DFT results

Compound & Symmetry & System & Functional & Bulk-to-surface increase in magnetic moment Δμ of the most strongly magnetic species [Bohr magnetons] \\
\hline
monoclinic CuMnS2 & Cm, no. 8 & - & the study of a magnetic slab (r2SCAN) & 0.10 \\
monoclinic ordered CoSe0.5S1.5 & Pm, no. 6 & face: (1 1 0) & the study of a magnetic slab (r2SCAN) & 0.03 \\
tetragonal Co2MnSb2Ti & I-42d, no. 122 & - & the study of a magnetic slab (r2SCAN) & 0.18 \\
L21 AsCo2Mn & - & - & the study of a magnetic slab (r2SCAN) & 0.37 \\